Computed values

- SrInAlTe₄ (P4/nbm): r²SCAN + spin-orbit coupling valence-band spin splitting 0.00 meV, linear spin-splitting coefficient for holes 0.00 eV Å, magnitude of the conduction-band spin splitting 0.00 meV, conduction-band spin-splitting constant α 0.00 eV Å
- Li₂Pb₃Cl₈ (C2/m): r²SCAN+rVV10 average electron effective mass 0.87 m_e
- La₄Sn₂Si (C2/m): DFT (r2SCAN) μ_0M_s 0.075 T, spin polarization at E_F 33 %
- Rb₂KNa₃Br₆ (C2/m): r²SCAN+rVV10 Rb 4p electron count per atom (filled states) 6.0, band center ε_4p − E_VBM of occupied Rb states -8.87 eV, K 3p electron count per atom (filled states) 6.0, band center ε_3p − E_VBM of occupied K states -11.66 eV, Br 4p electron count per atom (filled states) 5.8, band center ε_4p − E_VBM of occupied Br states -0.66 eV
- C₂₂H₄F₈O₂ (P1̄): r²SCAN+rVV10 electron effective mass at 12° from the normal to the ac plane 1.9 m_e, electron mass 12° off the a-axis 2.9 m_e
- Ru2Ge3 (Pbcn): GW (G0W0 from r²SCAN) QP renormalization factor Z_VBM 0.79, quasiparticle renormalization factor Z at the CBM 0.74
- Zr6TiPd (I4/mmm): DFT (r2SCAN) Zr 4d electron count per atom (filled states) 3.1, normalized first moment of the occupied Zr 4d projected density of states about E_F -1.41 eV, Ti 3d electron count per atom (filled states) 2.9, normalized first moment of the occupied Ti 3d projected density of states about E_F -1.12 eV, Pd 4d electron count per atom (filled states) 9.2, normalized first moment of the occupied Pd 4d projected density of states about E_F -3.69 eV
- Cu₃Ga₄ (C2/m): DFT (r2SCAN) Re(ε) at 633 nm -13, optical dielectric constant (imaginary part, 633 nm) 27
- Ba₂PmInS₅ (Cmc2₁): hybrid DFT (HSE06) (remark: 4f levels left out) computed minimum vertical gap between the valence and conduction bands 2.60 eV
- Sc₃Fe₇Al₂ (R3̄m): DFT (r2SCAN) mean Sc Bader volume 11.4 Å3, mean Fe Bader volume 17.1 Å3, mean Al Bader volume 10.9 Å3
- ScCuAg (P4/mmm): DFT (r2SCAN) interband ε_2 at 3 eV 9.4, interband ε_2 at 5 eV 8.0
- La₄Ag (I4/m): DFT (r2SCAN) E_f -0.11 eV per atom
- AgMnTe₃ (R3̄): r²SCAN+rVV10 μ_0M_s 0.23 T, spin polarization at E_F 9 %
- SnVSe₂ (P6̄m2): DFT (r2SCAN) elastic stiffness constant C11 102 GPa, elastic stiffness constant C12 28.6 GPa, elastic stiffness constant C13 14.9 GPa, elastic stiffness constant C33 160 GPa, elastic stiffness constant C44 9.1 GPa
- Sr₂MgNi₃Ge₄ (P4̄m2): DFT (r2SCAN) mean net atomic charge of Sr from Bader analysis 1.35 e, mean net atomic charge of Mg from Bader analysis 1.53 e, mean net atomic charge of Ni from Bader analysis -0.44 e, mean net atomic charge of Ge from Bader analysis -0.72 e
- MoFeP (P21/m): DFT (r2SCAN) total magnetic moment per atom 0.00 Bohr magnetons per atom
- K2Te2O7 (Imma): DFT (r2SCAN) average electron effective mass 0.51 m_e
- Ti₈C₃Sb₂N₃ (P3̄m1): DFT (r2SCAN) reflectance at a wavelength of 450 nm 45 %, reflectance at a wavelength of 550 nm 54 %, reflectance at a wavelength of 633 nm 62 %, reflectance at a wavelength of 650 nm 62 %
- BaV2O6 (C222): hybrid DFT (HSE06) computed E_gap 4.35 eV
- MnNiPtAl (F4̄3m): DFT (r2SCAN) Mn 3d electron count per atom (filled states) 5.6, normalized first moment of the occupied Mn 3d projected density of states about E_F -3.17 eV, Ni 3d electron count per atom (filled states) 8.9, normalized first moment of the occupied Ni 3d projected density of states about E_F -2.19 eV, Pt 5d electron count per atom (filled states) 9.1, normalized first moment of the occupied Pt 5d projected density of states about E_F -4.47 eV
- scheelite-type RbReO₄: DFT (r2SCAN) electron effective mass in the ab plane 2.6 m_e, effective electron mass in the c direction 6.6 m_e
- Sn₃P₄ (R3̄m): r²SCAN+rVV10 ω_p 2.50 eV, rms band velocity at the Fermi level 5.13 ×10⁵ m/s, λ × ρ_0 42.8 ×10⁻¹⁶ Ω m², lowest free-carrier plasma energy 2.44 eV, ħω_p (max) 2.60 eV, resistivity scaling figure of merit ρλ for the best axis 38.6 ×10⁻¹⁶ Ω m²
- Na₅PuO₆ (C2/m): DFT (r2SCAN) valence band effective density of states N_v at 300 K 2.9e+20 per cm³, separation of the two highest valence bands in the VBM spin channel 0.07 eV, E_VBM − E_VBM(opposite spin) 0.13 eV
- NiPdZn₄ (C2/m): DFT (r2SCAN) absorption cross section per particle volume (C_abs/V) for a small sphere immersed in water, 400 to 700 nm 18 μm²/μm³, absorption cross section per particle volume (C_abs/V) for a small sphere immersed in water, 700 to 1350 nm 4.5 μm²/μm³
- Ca₂PdAg₆ (C2/m): DFT (r2SCAN) Ca-site V_zz -2.41 ×10²¹ V/m², EFG asymmetry parameter η at the Ca site 0.28, magnitude of e²qQ/h at the Ca site 2.38 MHz, maximum calcium nuclear quadrupole resonance (NQR) frequency 0.505 MHz, Pd-site V_zz 15.4 ×10²¹ V/m², EFG asymmetry parameter η at the Pd site 0.62
- W₃Al₄ (I4/mmm): DFT (r2SCAN) reflectance at a wavelength of 450 nm 45 %, reflectance at a wavelength of 550 nm 38 %, reflectance at a wavelength of 633 nm 41 %, reflectance at a wavelength of 650 nm 40 %
- Mg4PtAu2 (R-3m): DFT (r2SCAN) reflectance at a wavelength of 450 nm 67 %, reflectance at a wavelength of 550 nm 66 %, reflectance at a wavelength of 633 nm 67 %, reflectance at a wavelength of 650 nm 68 %
- Y₃ScAu₄ (P4/mmm): DFT (r2SCAN) energy width ΔE of the hyperbolic window 0.00 eV, average interband ε₂ between 800 and 2500 nm 29
- Na₂BaH₄ (Cmcm): r²SCAN+rVV10 mean net atomic charge of Na from Bader analysis 0.83 e, mean net atomic charge of Ba from Bader analysis 1.40 e, mean net atomic charge of H from Bader analysis -0.76 e
- Ca₄MgZnGa₂ (R3̄m): DFT (r2SCAN) interband ε_2 at 0.5 eV 96, interband ε_2 at 0.75 eV 49, interband ε_2 at 1 eV 20, interband ε_2 at 1.25 eV 14, interband ε_2 at 1.5 eV 14, interband ε_2 at 2 eV 13
- In2Sn5 (Immm): DFT (r2SCAN) average volume per atom 27.6 A^3/atom
- MgZnSn (P6₃mc): DFT (r2SCAN) ω_p 4.18 eV, rms band velocity at the Fermi level 7.56 ×10⁵ m/s, λ × ρ_0 22.4 ×10⁻¹⁶ Ω m², lowest free-carrier plasma energy 3.88 eV, ħω_p (max) 4.33 eV, resistivity scaling figure of merit ρλ for the best axis 20.7 ×10⁻¹⁶ Ω m²